Simulation summary

## olivine-type Mg$_{2}$SiS$_{4}$ (Pnma), Li$_\text{Mg}$ defect, Wyckoff site 4c, atomic coordinates 0.23, 0.25, 0.49
r²SCAN with HSE06 band edges results
(0/-) defect level above the top of the valence band: 0.69 eV
(0/-) defect level below the bottom of the conduction band: 3.33 eV

## double perovskite Sr$_{2}$SmSbO$_{6}$, (001) facet, O-terminated, with 2 Sr beneath, from the bulk band edges
DFT (r2SCAN) results
remark: 4f levels left out
ionization potential (IP): 4.60 eV

## InP$_{0.111}$Sb$_{0.889}$ (F-43m), random-alloy phase
r²SCAN+rVV10 results
heat of formation: -0.20 eV atom⁻¹

## C$_{6}$H$_{4}$CsNO$_{3}$ (P2$_{1}$/c), V$_\text{N}$ defect
hybrid DFT (HSE06) results
(+/0) defect level above the top of the valence band: 1.31 eV
(+/0) defect level below the bottom of the conduction band: 2.47 eV
(0/-) defect level above the top of the valence band: 2.82 eV
(0/-) defect level below the bottom of the conduction band: 0.96 eV